DFT results

gallium arsenide (GaAs), W interstitial defect, μi = μi(pure element) for every species by hybrid DFT (HSE06) (remark: a lower state may be missing; a hybrid suits this metal reservoir poorly; not checked against measurements) -> ΔHf (EF = E_VBM + Eg/2) 4.97 eV, favored charge state for the Fermi level at the gap center 1 e, formation energy at the VBM for charge state +3 3.81 eV, formation energy at the VBM for charge state +2 3.84 eV, formation energy at the VBM for charge state +1 4.30 eV, formation energy at the VBM for charge state 0 5.20 eV
α-cristobalite SiO2(101) with 4.9 single silanols per nm², after adsorbing 1.2 HF per nm², 1.63 nm² cell by RPBE//r2SCAN+rVV10 -> shift of the vacuum level from the unmodified surface, relative to the potential deep in the slab 0.30 eV
Re-Al compound Re2Al [I4/mmm], native Re interstitial, interstitial void site, not a split interstitial, lowest-energy configuration found by r2SCAN + dilute-defect thermodynamics (remark: not checked against measurements) -> apparent defect formation energy at 300 °C, stoichiometric composition 8.19 eV, apparent defect formation energy at 300 °C, 0.2 at.% excess Al 8.65 eV, apparent defect formation energy at 300 °C, 0.2 at.% excess Re 7.73 eV
bond scission of adsorbed CH3CHC(O)CCHCHC that gives CH3CC(O)CCHCHC* and H* on iridium (111) by r2SCAN+rVV10//rev-vdW-DF2 (remark: the same calculation in rev-vdW-DF2 missed its lab check) -> forward barrier Ea,fwd, referenced to the adsorbed reactant 0.55 eV
amorphous InGaZnO4 generated with a cooling rate of 270 K/ps, Zn atom (bonded to 4 O; 3.08 Å from the defect) at an O vacancy (charge 0; the missing O was bonded to 2 In and 1 Zn; nearest metals Zn at 1.7 Å, In at 1.9 Å, In at 2.4 Å, Zn at 2.9 Å and Zn at 3.1 Å) by DFT (r2SCAN) (remark: such values missed their lab check; a learned potential made the glass) -> C_Q (e²qQ/h) of ⁶⁷Zn 27.4 MHz, ηQ 0.87
clean Si(001)-2×1 with one As atom just underneath the site, reaction Si2H6(g) → Si2H5* + H* (dissociative adsorption) at the two atoms of one dimer (bare Si and bare Si), A = 2.36 nm² per surface cell by transition-state theory on HSE06-D3(BJ)//r2SCAN+rVV10 (remark: r2SCAN+rVV10 missed its lab check on barriers; a lower path may exist; its electronic state is in doubt) -> lg(k/s⁻¹), adsorbed state → TS, at 800 °C 10.1, lg(k/s⁻¹), adsorbed state → TS, at 1000 °C 10.4
AlHF adsorbed on Al/Ni-terminated NiAl(110) by rev-vdW-DF2 -> net Bader charge of the adsorbate 0.49 e, ΔΦ upon adsorption (1 adsorbate per 0.94 nm²) 0.42 eV, maximum harmonic vibrational wavenumber of the adsorbate 1638 cm^-1
Rh deposition on an Rh(111) substrate by thermal ALD with sequential exposures to RhCl3 and then H2, doses: 10 Pa for 2 s then 100 Pa for 10 s, with 5 s purges by a mean-field microkinetic model on rev-vdW-DF2 (worse than guessing on published processes) (remark: this model missed its lab check; by-products leave only because the model's crowding weakens their binding; unlimited, CVD-like growth from an endless supply of gas; growth may be false, as a reactant would probably just condense) -> net Rh atom uptake per ALD cycle at 300 °C 5.3 atoms/nm², net Rh atom uptake per ALD cycle at 400 °C 85 atoms/nm²
hafnium oxide (HfO2) [P21/c], (100) cleavage, baddeleyite form, cell edges a < b < c, 100° between a and c, bulk layer spacing 0.72 Å at the cut, each face ending in oxygen by DFT (r2SCAN) (remark: not checked against measurements) -> Griffith work of fracture after relaxation in a 1×1 in-plane cell (both fracture surfaces together) 3.91 J/m2, unrelaxed cleavage energy (total for both faces) 4.97 J/m2, theoretical cohesive strength for rigid-block separation 40.7 GPa, critical opening δc at peak cohesive stress 0.45 angstrom, unrelaxed cleavage energy per broken bond 2.12 eV
Mo adatom on pseudomorphic 2 ML Nb/Ta(110) by transition-state theory on PBEsol with r2SCAN+rVV10's prefactor (remark: not checked against measurements; the added element's arrangement is assumed) -> hopping rate per path in the easiest direction at 25 °C 390000 s⁻¹, hopping rate per path in the easiest direction at 100 °C 8.4e+06 s⁻¹, hopping rate per path in the easiest direction at 250 °C 2.8e+08 s⁻¹, hopping rate per path in the easiest direction at 400 °C 2e+09 s⁻¹
interstitial N at the metastable form of the coincidence interface of NiAl(110) with N-terminated wurtzite AlN(000-1), one solute per 0.93 nm² of interface, lattice-matched at 8:11 surface cells with a 12.4° twist, mismatch strain of 3.7% and -2.7% taken up by AlN by DFT (PBEsol) (remark: the same calculation in r2SCAN missed its lab check; an idealized interface, with no sites tried inside the AlN; the clean interface may be only metastable; the conductor would break within itself first; the fracture surfaces are metastable) -> Rice-Wang embrittlement energy per solute atom, signed negative for embrittlers and positive for cohesion enhancers, solute ending up on the NiAl fracture surface -0.55 eV
organosilicate glass (SiCOH) with two methyl groups to three Si (modelled as Si27C18O45H54), one HCl molecule by transition-state theory on r2SCAN+rVV10 (remark: not checked against measurements; the glass is a bond-switching model; may hold only below about 10^5 Pa; uncertain by an order of magnitude or more; a real film may be far more permeable; in some cells one of the path's saddles is unconfirmed, so the barrier may be too low, or a lower path may be missing, or the top is approximate, as no saddle converged, or what the saddle joins is unconfirmed) -> log10 permeability in mol/(m s Pa) at 25 °C (dilute-gas limit, median of 5 cells) -15.9